Simulation summary

| Formula | Space group | Functional | Remark | Formation energy [eV per atom] |
|---|---|---|---|---|
| FeRuBi₂O₆ | Pmm2, no. 25 | LDA | doubtful: it includes the strain energy of another functional's geometry | -1.20 |
| TiAgCu2 | Fm-3m | PBE | - | 0.01 |